Simulation summary

LaSc5 (Cm) was studied in r²SCAN, where its cell volume per atom equals 26.9 A^3/atom.
SrSnP (P4/nmm) was studied in r²SCAN+rVV10, where its principal EFG component V$_{zz}$ at the Sr site equals 7.53 ×10²¹ V/m², its EFG asymmetry (Sr) equals 0.00, its modulus of the strontium nuclear quadrupole coupling e²Qq/h equals 55.5 MHz, its highest zero-field quadrupole resonance frequency of the Sr nuclei equals 9.25 MHz, its principal EFG component V$_{zz}$ at the Sn site equals -19.6 ×10²¹ V/m² and its EFG asymmetry (Sn) equals 0.00.